Crystal & Symmetry & Theory & VRH shear modulus G [GPa] & Modulus of elasticity (Hill average) [GPa] & Single-crystal elastic constant C11 [GPa] & Single-crystal elastic constant C12 [GPa] & Single-crystal elastic constant C44 [GPa] & Polycrystalline Poisson's ratio ν (Hill average) \\
\hline
CuIn4GaO8 & F-43m & MACE-MPA-0 (machine-learned potential) & 48.70 & 128.9 & 174.2 & 95.90 & 56.34 & 0.324 \\